DFT results

compound & space group & case & method & result \\
\hline
Ga2AlSb3 & I-4m2 & +2.4% uniaxial strain along [100] & r²SCAN & atomic volume 29.5 Å³ per atom \\
PbO2 & I4/m & -1.5% uniaxial strain along [110] & r²SCAN & theoretical direct gap E_g,dir 0.864 eV \\
B₄PAs₂Sb & #160 & -0.5% biaxial strain in the (11-20) plane & SevenNet-l3i5 (machine-learned potential) & lowest ω_opt(Γ) (< 0 if imaginary) 78.91 cm-1 \\
Al₂NP & #160 & -4.5% biaxial strain in the (0001) plane, other dimensions held & PBEsol & E_strain 47.90 meV atom⁻¹; mean in-plane normal stress in the tension-positive convention -11.81 GPa \\